Simulation summary

Formula; Space group; Case; Theory; Remark; Result
bare Ge(100), with buckled dimers (p(2×2)); -; "N atom (in C6H14N; bonded to 2 C, and to Ge of the surface) of the adsorbed product of the step SiH3(NiPr2) → SiH3* + NiPr2*, coverage 0.78 per nm²"; r2SCAN ΔSCF on r2SCAN+rVV10 geometries; "not checked against measurements; the product may have lower forms"; "N 1s BE shift from the gas-phase SiH₃(NiPr₂) value for N with bonds to 2 C and Si -1.31 eV; initial-state part of the N 1s binding-energy shift relative to N bonded to 2 C and Si in gas-phase SiH₃(NiPr₂) 0.95 eV; ΔE_FS(N 1s) vs. N(2 C, Si) in SiH₃(NiPr₂)(g) -2.26 eV"
amorphous Si₂N₂O surface carrying 1.7 NH₂, 3.4 OH and 3.4 NH per nm², with 5.1 HCl per nm² adsorbed; -; removal of one surface atom as SiCl4(g), 1.18 nm² slab cell; RPBE//r2SCAN+rVV10; "not checked against measurements; a rebuilt layer, which a real surface needn't reach; an upper bound; one patch of a glass that a learned potential made; the starting surface has a lower form"; E_rem, lowest value among the sites found, any ligands sourced from the surface 6.18 eV
H/Si(110) at a coverage of one H on every top-layer Si atom; -; etch step (*Si)(*SiH)2Si(NH2) + HF(g) → (*Si)(*SiH)SiF(NH2) + *SiH2 (HF breaking the Si-Si chain bond), A_cell = 1.25 nm²; r2SCAN+rVV10; -; "product Si-F bond length (new bond) 1.63 Å; product Si-H bond length (new bond) 1.50 Å"
Ruddlesden-Popper Ba4Ti3O10; -; (001) film at -2% biaxial strain, space group Fmm2, the ideal Ruddlesden-Popper cell's axes a ≤ b, single domain at 0 K and fixed strain; r2SCAN+rVV10 with PBEsol's Born charges and ε∞; "this method missed its lab check; functionals disagree on whether it's polar; the soft mode is very sensitive to the pseudopotentials; the cell is polar, so this may be a frozen ferroelectric's response"; "min. principal dielectric constant (static) 60.3; intermediate principal static dielectric constant 280; largest principal static dielectric constant 357"
rearranged amorphous Si₃N₄ with NH₂ and NH groups; -; one impact of a neutral 25 eV He atom, impacting along the normal, with in-plane distances of 1.12 Å from N (4.2 Å below the surface top) and 0.41 Å from Si (5.2 Å below the surface top), at 0 K; r2SCAN molecular dynamics; "not checked against measurements; the pseudopotentials make the closest collision's repulsion too low; one trajectory, not a mean; a learned potential made the glass"; "KE of reflected He 13.65 eV; E_out/E_in for reflected He 54.6 %; exit angle of the scattered He from the surface normal 42 degrees; angle through which the reflected He projectile is deflected from its original direction 138 degrees"
AlN(10-10), with one OH on each top Al and one H on each top N; -; "band of the Si-O stretch of O bonded to Al and Si (mixed with the Al-O stretch of O bonded to Al and Si; one mode per cell) at the reacting site after the step O-H* + SiMe3(NMe2) → O-SiMe3* + HNMe2, 0.9 nm² cell"; r2SCAN+rVV10; the product may have lower forms; "harm. freq. 1042 cm^-1; harmonic vibrational frequency upon H-to-D isotopic substitution 1045 cm^-1"
reaction Ir(cod)Cp(g) + 69/2 O3(g) → Ir(s) + 13 CO2(g) + 69/2 O2(g) + 17/2 H2O(g); -; cod: 1,5-cyclooctadiene; rev-vdW-DF2; this method missed its lab check, putting depositions too far uphill; "electronic energy change of the reaction, ΔE -117.51 eV; reaction free energy at 200 °C with each gas at 1 bar -131.35 eV; reaction free energy at 300 °C with each gas at 1 bar -134.37 eV; reaction free energy at 400 °C with each gas at 1 bar -137.30 eV"
Ga-Zn-O in the amorphous phase (Ga:Zn at. ratio 1:1); -; "O atom (bonded to 2 Ga and 1 Zn; to 2 Ga and 2 Zn without the defect; 3.48 Å from the defect) at an O vacancy holding one H (charge -1; as H on metal; the missing O was bonded to 2 Ga and 1 Zn; nearest metals Ga at 1.8 Å, Ga at 1.8 Å, Zn at 2.4 Å, Zn at 3.0 Å and Zn at 3.3 Å)"; HSE06 on r2SCAN geometries; "such values missed their lab check; a learned potential made the glass; metals trap two of the electrons"; ¹⁷O C_Q 5.34 MHz
the transition state of the gas-phase protolysis IrClF5 + HCl → IrCl2F4 + HF; -; quartet path, step 2 of 2; ωB97X-D3(BJ); -; "H-F bond distance (bond that forms during the reaction) 0.95 Å; H-F Mayer bond order (bond formed by the reaction) 0.89"
Ga-Zn-O in the amorphous phase (Ga:Zn at. ratio 1:2); -; "O atom (bonded to 4 Zn; 3.17 Å from the defect) at interstitial H (charge -1; as a hydroxyl; nearest metals Zn at 2.5 Å, Ga at 2.5 Å, Zn at 2.6 Å, Zn at 2.7 Å and Zn at 3.0 Å)"; LAK on r2SCAN geometries; "such values missed their lab check; a learned potential made the glass; metals trap two of the electrons, and in HSE06 such forms are almost never as stable as charge +1; includes a lasting rearrangement of the glass"; ¹⁷O C_Q 1.87 MHz
nickel disilicide; Fm3̄m; random distribution of Cu on the Si sublattice, 4% of Si sites, equivalent to 2.9 per 100 total lattice sites; DFT-PBEsol; -; "root-mean-square displacement of atoms from their ideal lattice positions 0.07 Å; largest eigenvalue of the strain tensor relative to the volume-matched perfect crystal, in any cell, accurate to within 2 points 0.4 %"
H₂O(ads) → OH(ads) + H(ads) on Mo(110) at an I precoverage of 6.2 nm⁻²; -; slab cell with a surface area of 1.12 nm²; harmonic transition-state theory on rev-vdW-DF2; this method missed its lab check on clean surfaces' barriers; "log10 k_f(200 °C) in s⁻¹ 7.7; log10 k_f(300 °C) in s⁻¹ 8.5; log10 k_f(400 °C) in s⁻¹ 9.1; lg(k_rev/s⁻¹) at 300 °C, site-normalised, unit coverages -1.1"
NiAl; Pm-3m; Bi migration by the vacancy mechanism, starting from Bi on Ni's site and a vacancy of Ni, whose lowest pair has Bi moved to Al's site; RPBE on r2SCAN geometries; "not checked against measurements; may not be converged with the cell's size; the host rearranges differently round the pair and the lone vacancy"; impurity–vacancy binding energy (positive if attractive) 0.65 eV
V_O near the SiO₂/GaN(11̄00) interface; -; mixed Ga/Si coordination (1 Ga, 1 Si), 0.7 Å inside a-SiO₂ from interface 1; DFT-r2SCAN; "one site in one model; the same calculation in HSE06 missed its lab check"; effective electron correlation energy, U_eff, of the defect in charge state +1 0.91 eV
Ru(cymene)(tmm) adsorbed on Ru(0001) precovered with 5.0 O per nm²; -; 1.59 nm² cell, cymene: p-cymene, tmm: trimethylenemethane; rev-vdW-DF2; this method missed its lab check on clean surfaces; "adsorption energy E_ads (negative = bound) -1.53 eV; change in adsorption energy relative to the clean surface (positive = weaker binding) 0.26 eV"
the reactant complex of the gas-phase reaction MoCp2 + Si(NH2)(OSiH3)3 → MoH(NHSi(OSiH3)3)Cp2; -; "triplet; second reactant: a molecular model of an amino group on oxide; surface modeled: silicon oxynitride"; r2SCAN-D4//ωB97X-D3(BJ); not checked against measurements; ΔH(298 K) relative to separated reactants -30.5 kJ mol⁻¹
alpha-quartz GeO2; P3121; interstitial H, charge +1, C1 symmetry, local vibrational mode: the highest of 3, mainly a stretch of O-H; HSE06 at r2SCAN's lattice; rough, as the stretch pulls hard on its neighbours; harm. freq. 3357 cm^-1
SiO₂(101) (α-cristobalite, single SiOH: 4.9 nm⁻²); -; "S atom (in C8H19MoN2S; bonded to H and Mo; accepting an H bond from O) of the adsorbed product of the step O-Mo(NtBu)2(NMe2)* + H2S → O-Mo(NtBu)2(SH)* + HNMe2 (earlier: Mo(NtBu)2(NMe2)2 binds at O-H and loses NMe2 as HNMe2), adsorbed at an areal density of 0.61/nm²"; HSE06 ΔSCF on r2SCAN+rVV10 geometries; "not checked against measurements; the product may have lower forms"; S 2p3/2 core-level shift with respect to S bound to 2 H atoms in gaseous H₂S -2.01 eV
NiCl₂ + SiF₂ → Ni(SiClF₂)Cl (insertion, gas phase); -; -; PW6B95-D3(BJ)//ωB97X-D3(BJ); "the same calculation in ωB97M-V missed its lab check on transition metals' reaction enthalpies; the bond is only partly broken in the product"; heat of reaction ΔH at 298 K -119.9 kJ mol⁻¹
monoclinic HfO2; P21/c; S on O's site next to S on O's site, charge +1, spin 1/2, on the O site with 3 Hf at a mean 2.08 Å and the O site with 3 Hf at a mean 2.08 Å, about C1 symmetry, nucleus: S with 3 Hf at 2.42 to 2.60 Å, 1 S at 2.54 Å and 4 O at 2.60 to 2.78 Å, part of the defect and with the most spin; PBEsol on HSE06 geometries; this charge is never the stable one; "³³S nuclear quadrupole coupling constant -22.2 MHz; N↑ − N↓ in the atom's Voronoi cell 0.425 electrons"
amorphous In₂O₃; -; "O atom (bonded to 4 In; 3.02 Å from the defect) at interstitial H (charge -1; as a hydroxyl; nearest metals In at 2.3 Å, In at 2.7 Å, In at 2.7 Å, In at 2.8 Å and In at 3.1 Å)"; DFT-r2SCAN; "not checked against measurements; a learned potential made the glass; it may ionize in a larger cell; metals trap two of the electrons, and in HSE06 such forms are almost never as stable as charge +1; includes a lasting rearrangement of the glass; without the cell's charged background, about 0.2 eV higher per unit of positive charge; with the core hole its sign may differ"; "O 1s XPS binding energy shift (initial-state approximation) referenced to the mean of all O sites in the defect-free film 0.61 eV; defect-induced initial-state shift in the O 1s binding energy of the same atom 0.05 eV"
amorphous InGaZnO₄ with a low mass density of 5.24 g cm⁻³; -; "O atom (bonded to 1 In and 2 Zn; 2.15 Å from the defect) at interstitial H (charge +1; as a hydroxyl; nearest metals Zn at 2.5 Å, In at 2.7 Å, Zn at 3.0 Å, Zn at 3.1 Å and Ga at 3.4 Å)"; DFT-r2SCAN; "not checked against measurements; a learned potential made the glass; includes a lasting rearrangement of the glass; without the cell's charged background, about 0.2 eV higher per unit of positive charge; with the core hole its sign may differ"; "O 1s XPS binding energy shift (initial-state approximation) referenced to the mean of all O sites in the defect-free film -0.51 eV; defect-induced initial-state shift in the O 1s binding energy of the same atom 0.43 eV"
rhombohedral lanthanum aluminate; R3̄c; vanadium-for-Al substitution, net magnetization 1 μB (q = +1), 2 μB (q = 0); HSE06 + one-dimensional multiphonon theory; "from an extrapolated curve; depends on where the coupling is taken; such values missed their lab check badly, and real capture can be far faster"; "hole trapping cross-section at 300 K, direct multiphonon mechanism, trap charge 0 before capture 4.9e-22 cm²; hole trapping cross-section at 150 K, direct multiphonon mechanism, trap charge 0 before capture 7e-23 cm²; hole trapping cross-section at 450 K, direct multiphonon mechanism, trap charge 0 before capture 4.8e-21 cm²; hole capture coefficient C_p at 300 K by direct multiphonon capture, initial charge state 0 3.5e-15 cm³/s; activation energy of the hole capture cross section near 300 K for charge state 0 0.12 eV"
the aqueous oxidation of the Si-Si bond of Si(SiH3)2F-SiH3 (a cluster model of silicon) by H2O2 with F⁻; -; 3 further explicit waters, etchant at 1 mol/L, its parts already together, multistep oxidation; LC-ωPBE-D3(BJ)/SMD//B3LYP-D4; this method missed its lab check; "ΔG(separated reactants → reactant complex) at 25 °C 2.3 kJ mol⁻¹; relative Gibbs energy of TS1 (Si-O bond forming and H transfer, 25 °C, separated reactants taken as zero) 27.3 kJ mol⁻¹; G_rel of the intermediate (adduct, 25 °C, separated reactants as reference) 25.4 kJ mol⁻¹; free energy of the second transition state (formation of the Si-O bond, cleavage of the Si-Si and O-O bonds and 2 hydrogen transfers) with respect to the isolated reactants at 25 °C 66.0 kJ mol⁻¹; Gibbs free energy of the product complex relative to the separated reactants at 25 °C -510.6 kJ mol⁻¹"
4H-silicon carbide; P6₃mc; Si–Al defect pair (Si(C)–Al(Si)), on the quasi-cubic site of C and the quasi-cubic site of Si, net spin 0 μB at charge +1 and 1 μB at charge 0; DFT-HSE06; such energies were too low in their lab check; "photon energy of vertical emission on electron capture at charge +1, if radiative 1.92 eV; Franck-Condon photoionization energy for electron release from charge 0 2.87 eV; photon energy of vertical emission on hole capture at charge 0, if radiative 0.27 eV; vertical valence-band-to-defect transition energy, initial charge +1 1.22 eV"
hydroxyl-terminated beta-Ga₂O₃ (010) surface carrying 5.8 OH/nm² at terminal sites and 5.8 OH/nm² at bridging sites; -; "C atom (in C4H10AlO; bonded to 3 H and C; one of 2 alike) of the adsorbed product of the step O-H* + AlMe2(OiPr) → O-AlMe(OiPr)* + CH4, adsorbed at an areal density of 0.73/nm²"; r2SCAN+rVV10; the product may have lower forms; "length of the C–H bond 1.09 Å; C–C bond length 1.52 Å; height along the surface normal, measured from the adsorbate-free slab's topmost heavy atom 1.6 Å"
an antiparallel bilayer of CdI2-type ZnBr2 on GaSe sliding from AbbA BaC to AbbA CbA stacking; -; sites lettered from the bottom, anions in capitals, strained to a common lattice; DFT (LDA); not checked against measurements; peak interlayer shear stress (out of AbbA BaC stacking) 236 MPa
reaction of AlH(CH₃)₂ with CH₃SH to form AlH(CH₃S)(CH₃) and CH₄ in the gas phase; -; -; transition-state theory with Eckart tunneling on ωB97M-V//ωB97X-D3(BJ); this method missed its lab check on rates; "log10 of the bimolecular rate constant in cm³/(molecule·s) at 100 °C (high-pressure limit) -17.4; log10 of the bimolecular rate constant in cm³/(molecule·s) at 200 °C (high-pressure limit) -16.8; log10 of the bimolecular rate constant in cm³/(molecule·s) at 300 °C (high-pressure limit) -16.4; log10 of the bimolecular rate constant in cm³/(molecule·s) at 400 °C (high-pressure limit) -16.0"
In-Ga-O in the amorphous phase (In:Ga at. ratio 1:2); -; O atom (bonded to 1 In and 2 Ga at 1.85 to 2.10 Å) (the higher in coupling of 2 such), melt-quench model no. 8, without defects; DFT-r2SCAN; "such values missed their lab check; a learned potential made the glass"; "¹⁷O C_Q 5.19 MHz; quadrupolar asymmetry parameter η_Q 0.39"
Zr-O bond breaking by H₃PO₄(aq) in ZrO₂ modeled as a Zr(OH)₂F-OZr(OH)₃ cluster; -; 1 M etchant, 3 more waters treated explicitly, bond from the metal to the incoming group forms first; ωB97M-V/C-PCM//B3LYP-D4; "this method missed its lab check; includes the metal's uptake of water; the metal may hold too few waters; forms with a further bridge, which can be much lower, were left out"; Gibbs free energy of the product complex relative to the separated reactants at 25 °C -148.7 kJ mol⁻¹
β-PbF₂ (111) surface; -; top Pb atom (originally bonded to 7 F) carrying 1 NH3, 1.35 nm² slab cell; r2SCAN+rVV10; -; "Bader charge of the Pb atom 1.57 e; combined Bader charge of the ligands 0.10 e; outward relaxation of the Pb atom 0.08 Å; shortest Pb-surface bond distance, d_min 2.48 Å; number of bonds anchoring the lead atom to the surface that remain 3"
*Si(CH₃)₂(OC(CH₃)(CHC(CH₃)(O))) → *acac + *Si(CH₃)₂ step on platinum (111); -; acac: acetylacetonate; rev-vdW-DF2; this method missed its lab check; barrier height from the adsorbed reactant to the transition state 0.72 eV